First-principles data

crystal & symmetry & system & functional & lowest optical phonon at the zone centre (negative if imaginary) [cm⁻¹] \\
\hline
tetragonal ordered Ge$_{0.125}$Si$_{0.875}$ & P-4m2 & - & DFT (r2SCAN) & 104.9 \\
cubic ordered Cd$_{0.75}$Zn$_{0.25}$S & P-43m & -1% biaxial strain in the (001) plane & PET-OMat-S (machine-learned potential) & 55.06 \\